Computed values

| compound | symmetry | method | energy relative to the composition-weighted average of CaAgSb and CaAgBi in their Pnma forms [meV/atom] |
|---|---|---|---|
| Bi₃Ag₄Ca₄Sb | Pm | r2SCAN | 1.798 |